{"compound": "Co2Ni5Ga4Sb4", "space_group": "R3m", "method": "r²SCAN+rVV10", "formation energy [eV per atom]": -0.26}
{"compound": "RhGeP", "space_group": "P2_1/c, no. 14", "method": "r²SCAN", "volume [Å³ per atom]": 15.7}
{"compound": "CuHg2InSe4", "space_group": "Cm, no. 8", "method": "r²SCAN+rVV10", "magnetic moment [μB per atom]": 0.00}
{"compound": "CuP15", "space_group": "P2_1, no. 4", "method": "HSEsol", "calculated band gap [eV]": 1.98}
{"compound": "LaPdSb", "space_group": "P63mc", "method": "r²SCAN", "density [g/cm³]": 7.96, "energy above competing phases [meV/atom]": -96, "cohesive energy [eV/atom]": 4.79, "states at Fermi level [per eV per atom]": 0.14}
{"compound": "Er3NiPd", "space_group": "R3, no. 146", "method": "r²SCAN", "remark": "4f moments left out", "magnetic moment [μB per atom]": 0.00}
{"compound": "Ca2Sb", "space_group": "I4/mmm, no. 139", "method": "r²SCAN", "magnetic moment [μB per atom]": 0.00}
{"compound": "Zr11NbSn6", "space_group": "P-31m, no. 162", "method": "r²SCAN", "volume [Å³ per atom]": 21.8}
{"compound": "Ag4Mg8ZnAl3Te16", "space_group": "Pm, no. 6", "method": "r²SCAN", "bulk modulus [GPa]": 41}
{"compound": "La5Sm3O12 (02-21) surface", "space_group": "P3m1, no. 156", "method": "r²SCAN", "surface energy [J/m²]": 0.85}
{"compound": "YbZrS3", "space_group": "R-3, no. 148", "system": "neutral S vacancy (VS)", "method": "r²SCAN+rVV10", "change of the net moment by a vacancy [μB]": 0.00}
{"compound": "Os4GeSi3", "space_group": "R3, no. 146", "method": "r²SCAN", "bulk modulus [GPa]": 216}
{"compound": "Cs2K2Ni3F10", "space_group": "I4/mmm", "method": "r²SCAN+rVV10", "formation energy [eV per atom]": -2.70}
{"compound": "Rh3In5SiTe", "space_group": "Fmm2", "method": "RPBE", "remark": "−0.25 eV and −0.24 eV on other faces", "adsorption energy of O by RPBE [eV]": 0.61}
{"compound": "AlWO4 (11-1) surface", "space_group": "C2/m, no. 12", "method": "r²SCAN", "surface energy [J/m²]": 1.65}
{"compound": "In2WN4", "space_group": "R-3, no. 148", "method": "HSE", "calculated band gap [eV]": 3.18}